Computed values

Crystal, System, Functional, Remark, Result
a-SiO2 slab with 4.1 surface OH per nm², "reaction C6H4N3* + H2 → benzotriazole + H* at a full inhibitor layer of benzotriazole (bound by benzotriazole + OH* → C6H4N3* + H2O; 2.1 per nm²), lateral cell area 1.45 nm², under 10 Pa of gas", transition-state theory on optB88-vdW//r2SCAN+rVV10, r2SCAN+rVV10 missed its lab check on layers' densities and losses; one patch of a glass that a learned potential made; the slab has a lower form, Arrhenius activation energy of the reaction from the adsorbed state (250 °C) 1.69 eV; log10 of the rate constant of the reaction from the adsorbed state in s⁻¹ (250 °C) -6.8; log10 of the reverse rate constant in s⁻¹ (250 °C) -0.6; Arrhenius activation energy of desorption of the gaseous product (250 °C) 0.91 eV; log10 of the rate constant of desorption of the gaseous product in s⁻¹ (250 °C) 8.6; log10 of the reaction probability per collision (250 °C) -18.6
a-Al2O3 slab with 7.2 surface OH per nm², "reaction O-H* + MoF6 → O-MoF5* + HF at a full inhibitor layer of acetic acid (bound by AcOH + OH* → C2H3O2* + H2O; 5.4 per nm²), lateral cell area 1.11 nm², under 10 Pa of gas", transition-state theory on HSE06-D3(BJ)//r2SCAN+rVV10, "not checked against measurements; from a constrained structure, not a true saddle; one patch of a glass that a learned potential made; the constraint may raise the top; the reference layer relaxed to a lower form; the slab has a lower form; the true top may be higher; with estimated vibrations", Arrhenius activation energy of the reaction from the adsorbed state (400 °C) 3.14 eV; log10 of the rate constant of the reaction from the adsorbed state in s⁻¹ (400 °C) -10.3; log10 of the reaction probability per collision (400 °C) -26.4
Ru(0001) (clean surface), "reaction HfCp(NMe2)3 → C11H22HfN3* + H* (by C-H scission; HfCp(NMe2)3 = (cyclopentadienyl)tris(dimethylamido)hafnium) at a full inhibitor layer of pyridine (bound by pyridine → pyridine*; 2.5 per nm²), lateral cell area 1.57 nm², under 10 Pa of gas", transition-state theory on r2SCAN+rVV10, not checked against measurements; an unconfirmed saddle; with estimated vibrations, Arrhenius activation energy of the reaction from the adsorbed state (250 °C) 0.90 eV; log10 of the prefactor of the reaction from the adsorbed state in s⁻¹ (250 °C) 8.4; log10 of the rate constant of the reaction from the adsorbed state in s⁻¹ (250 °C) -0.3; log10 of the reaction probability per collision (250 °C) -10.9
"Si(100)-2×1:Cl, with a single Cl on every dimer atom", "reaction BCl3 → BCl2* + Cl* (opening one of the surface's Si-Si bonds), lateral cell area 1.18 nm², under 10 Pa of gas", transition-state theory on HSE06-D3(BJ)//r2SCAN+rVV10, r2SCAN+rVV10 missed its lab check on sticking probabilities, "Arrhenius activation energy of the reaction from the adsorbed state (250 °C) 2.99 eV; log10 of the rate constant of the reaction from the adsorbed state in s⁻¹ (250 °C) -18.1; log10 of the reverse rate constant in s⁻¹ (250 °C) 1.6; log10 of the forward rate per site in s⁻¹, ignoring the reverse reaction (250 °C) -27.3"
amorphous Si3N4 with 4.3 NH2 and 4.3 NH per nm², "reaction N-H* + Hf(MeCp)2Me(OMe) → N-Hf(MeCp)2(OMe)* + CH4 (Hf(MeCp)2Me(OMe) = methoxo(methyl)bis(methylcyclopentadienyl)hafnium) at a full inhibitor layer of butanal (bound by butanal → C4H8O*; 0.9 per nm²), 1.16 nm² cell, gas at 10 Pa", transition-state theory on ωB97M-V//r2SCAN+rVV10, not checked against measurements; its edge-sharing tetrahedra may be unusually reactive; one patch of a glass that a learned potential made; the slab has a lower form; with estimated vibrations, Arrhenius activation energy of the reaction from the adsorbed state (250 °C) 1.08 eV; log10 of the rate constant of the reaction from the adsorbed state in s⁻¹ (250 °C) 0.5; log10 of the reverse rate constant in s⁻¹ (250 °C) -5.7; log10 of the reaction probability per collision (250 °C) -7.3
bare TiN(100), "reaction [C2H3O2]* + Mo(NtBu)2(NMe2)2 → NMe2* + [C2H3O2]Mo(NtBu)2(NMe2)* (Mo(NtBu)2(NMe2)2 = bis(tert-butylimido)bis(dimethylamido)molybdenum) at a full inhibitor layer of acetic acid (bound by AcOH → C2H3O2* + ½ H2; 5.6 per nm²), less one molecule per cell,, 1.78 nm² cell, gas at 10 Pa", transition-state theory on optB88-vdW//r2SCAN+rVV10, not checked against measurements; other bonds change too; with estimated vibrations, "Arrhenius activation energy of the reaction from the adsorbed state (250 °C) 2.11 eV; log10 of the rate constant of the reaction from the adsorbed state in s⁻¹ (250 °C) -11.7; log10 of the reverse rate constant in s⁻¹ (250 °C) 0.3; log10 of the forward rate per site in s⁻¹, ignoring the reverse reaction (250 °C) -15.0"
bare C54 TiSi2(001) surface, "reaction Ru(tmm)(CO)3 → Ru(CO)3* + tmm* (Ru(tmm)(CO)3 = tricarbonyl(trimethylenemethane)ruthenium) at a full inhibitor layer of aniline (bound by aniline → C6H6N* + H*; 4.5 per nm²), lateral cell area 1.57 nm², under 10 Pa of gas", transition-state theory on rev-vdW-DF2//r2SCAN+rVV10, "not checked against measurements; from a constrained structure, not a true saddle; the inhibitors move aside, over an unknown barrier; the slab has a lower form; with estimated vibrations", Arrhenius activation energy of the reaction from the adsorbed state (250 °C) 3.95 eV; log10 of the rate constant of the reaction from the adsorbed state in s⁻¹ (250 °C) -26.6; log10 of the reaction probability per collision (250 °C) -41.9
amorphous Ta2O5 with 4.7 OH per nm², "reaction Ru(tmm)(CO)3 → Ru(tmm)(CO)2* + CO (Ru(tmm)(CO)3 = tricarbonyl(trimethylenemethane)ruthenium) at a full inhibitor layer of (dimethylamino)trimethylsilane (bound by SiMe3(NMe2) + H* → SiC3H9* + C2H7N; 3.9 per nm²), less one molecule per cell,, 1.27 nm² cell, gas at 10 Pa", transition-state theory on HSE06-D3(BJ)//r2SCAN+rVV10, not checked against measurements; one patch of a glass that a learned potential made; the slab has a lower form; with estimated vibrations, Arrhenius activation energy of the reaction from the adsorbed state (250 °C) 2.14 eV; log10 of the rate constant of the reaction from the adsorbed state in s⁻¹ (250 °C) -7.9; log10 of the reverse rate constant in s⁻¹ (250 °C) 10.7; log10 of the reaction probability per collision (250 °C) -21.2
bare W(110), "reaction [C5H4N]* + Mo(CO)6 → [C5H4N]Mo(CO)5* + CO at a full inhibitor layer of pyridine (bound by pyridine → C5H4N* + ½ H2; 4.7 per nm²), 1.48 nm² cell, gas at 10 Pa", transition-state theory on rev-vdW-DF2//r2SCAN+rVV10, not checked against measurements; a higher saddle may lie on the way; with estimated vibrations, Arrhenius activation energy of the reaction from the adsorbed state (250 °C) 2.94 eV; log10 of the rate constant of the reaction from the adsorbed state in s⁻¹ (250 °C) -18.3; log10 of the reverse rate constant in s⁻¹ (250 °C) 4.2; log10 of the reaction probability per collision (250 °C) -32.7
bare Cu(111), "reaction HfCp(NMe2)3 → C11H22HfN3* + H* (by C-H scission; HfCp(NMe2)3 = (cyclopentadienyl)tris(dimethylamido)hafnium) at a full inhibitor layer of aniline (bound by aniline → C6H6N* + ½ H2; 5.4 per nm²), less one molecule per cell,, 1.48 nm² cell, gas at 10 Pa", transition-state theory on r2SCAN+rVV10, not checked against measurements; an unconfirmed saddle; with estimated vibrations, Arrhenius activation energy of the reaction from the adsorbed state (250 °C) 2.12 eV; log10 of the prefactor of the reaction from the adsorbed state in s⁻¹ (250 °C) 12.7; log10 of the rate constant of the reaction from the adsorbed state in s⁻¹ (250 °C) -7.7; log10 of the reaction probability per collision (250 °C) -22.1
"amorphous MoO3 surface bearing 4.1 OH groups per square nanometer, a model of the native oxide on Mo metal", "reaction O-H* + Si(nPr)(OMe)3 → O-Si(nPr)(OMe)2* + MeOH (Si(nPr)(OMe)3 = trimethoxy(propyl)silane), lateral cell area 1.46 nm², under 10 Pa of gas", transition-state theory on optB88-vdW//r2SCAN+rVV10, r2SCAN+rVV10 missed its lab check on sticking probabilities; a lower path may exist; one patch of a glass that a learned potential made, Arrhenius activation energy of the reaction from the adsorbed state (250 °C) 0.98 eV; log10 of the rate constant of the reaction from the adsorbed state in s⁻¹ (250 °C) 2.4; log10 of the reverse rate constant in s⁻¹ (250 °C) 3.4; log10 of the reaction probability per collision (250 °C) -6.5
Mo(110) (clean surface), "reaction MoO2Cl2 → MoOCl2* + O* at a full inhibitor layer of pivalic acid (bound by tBuCOOH → C5H9O* + O* + ½ H2; 2.6 per nm²), lateral cell area 1.54 nm², under 10 Pa of gas", transition-state theory on rev-vdW-DF2//r2SCAN+rVV10, "not checked against measurements; from a constrained structure, not a true saddle; the inhibitors move aside, over an unknown barrier; the rate leaves out the wait in a deeper state, so may be far too fast; the top may be a constrained point on the way into the layer; with estimated vibrations", Arrhenius activation energy of the reaction from the adsorbed state (400 °C) 0.45 eV; log10 of the rate constant of the reaction from the adsorbed state in s⁻¹ (400 °C) 8.8; log10 of the reverse rate constant in s⁻¹ (400 °C) -2.8; log10 of the reaction probability per collision (400 °C) -6.1
bare noncrystalline HfO2, "reaction Hf(NEtMe)4 → Hf(NEtMe)3* + NEtMe* (Hf(NEtMe)4 = tetrakis(ethylmethylamido)hafnium), lateral cell area 1.19 nm², under 10 Pa of gas", transition-state theory on optB88-vdW//r2SCAN+rVV10, r2SCAN+rVV10 missed its lab check on sticking probabilities; crowded by its periodic images; one patch of a glass that a learned potential made; the adsorbed molecule has a nearly broken bond, Arrhenius activation energy of the reaction from the adsorbed state (250 °C) 0.38 eV; log10 of the rate constant of the reaction from the adsorbed state in s⁻¹ (250 °C) 8.4
"Cu2O(100) with 5.6 bridging OH per nm² (a model of copper's native oxide), carrying the product of O-H* + RuO4 → O-RuO3(OH)*", "reaction RuO3(OH)* + H2 → (RuO3(OH)·H2)* (with its H-H bond parted), lateral cell area 1.43 nm², under 10 Pa of gas", transition-state theory on optB88-vdW//r2SCAN+rVV10, not checked against measurements; the precursor's own reaction is doubtful, Arrhenius activation energy of the reaction from the adsorbed state (250 °C) 0.45 eV; log10 of the rate constant of the reaction from the adsorbed state in s⁻¹ (250 °C) 6.5; log10 of the reverse rate constant in s⁻¹ (250 °C) -9.8; log10 of the reaction probability per collision (250 °C) -6.4
Pt(111) (clean surface), "reaction [C5H7O2]* + Ru(tmm)(CO)3 → [C5H7O2]Ru(tmm)(CO)2* + CO (Ru(tmm)(CO)3 = tricarbonyl(trimethylenemethane)ruthenium) at a full inhibitor layer of acetylacetone (enol) (bound by Hacac → C5H7O2* + ½ H2; 2.4 per nm²), lateral cell area 1.67 nm², under 10 Pa of gas", transition-state theory on r2SCAN+rVV10, not checked against measurements; an unconfirmed saddle; with estimated vibrations, Arrhenius activation energy of the reaction from the adsorbed state (250 °C) 1.78 eV; log10 of the prefactor of the reaction from the adsorbed state in s⁻¹ (250 °C) 11.8; log10 of the rate constant of the reaction from the adsorbed state in s⁻¹ (250 °C) -5.4; log10 of the reverse rate constant in s⁻¹ (250 °C) 9.0; log10 of the reaction probability per collision (250 °C) -17.5
Co(0001) (clean surface), "reaction Hf(NMe2)4 → Hf(NMe2)3* + NMe2* (Hf(NMe2)4 = tetrakis(dimethylamido)hafnium) at a full inhibitor layer of butanethiol (bound by BuSH → C4H9S* + ½ H2; 6.1 per nm²), lateral cell area 1.47 nm², under 10 Pa of gas", transition-state theory on optB88-vdW//r2SCAN+rVV10, "not checked against measurements; a structure isn't fully relaxed; a surface atom is drawn up, over an unknown barrier; an inhibitor lifts off the surface, over an unknown barrier; from a constrained structure, not a true saddle; includes a rearrangement of the surface; the inhibitors move aside, over an unknown barrier; with estimated vibrations", Arrhenius activation energy of the reaction from the adsorbed state (250 °C) 4.38 eV; log10 of the rate constant of the reaction from the adsorbed state in s⁻¹ (250 °C) -32.3; log10 of the reaction probability per collision (250 °C) -45.8
a-TiO2 slab with 4.1 surface OH per nm², "reaction O-H* + Ru(PhEt)(Et-chd) → O-Ru(PhEt)(Et-chd·H)* (Ru(PhEt)(Et-chd) = (1-ethyl-1,4-cyclohexadiene)(ethylbenzene)ruthenium), lateral cell area 1.46 nm², under 10 Pa of gas", transition-state theory on r2SCAN+rVV10, this method missed its lab check on sticking probabilities; a higher saddle may lie on the way; a lower path may exist; crowded by its periodic images; one patch of a glass that a learned potential made; the saddle covers only part of the step, "Arrhenius activation energy of the reaction from the adsorbed state (250 °C) 0.80 eV; log10 of the prefactor of the reaction from the adsorbed state in s⁻¹ (250 °C) 11.9; log10 of the rate constant of the reaction from the adsorbed state in s⁻¹ (250 °C) 4.1; log10 of the forward rate per site in s⁻¹, ignoring the reverse reaction (250 °C) 2.4"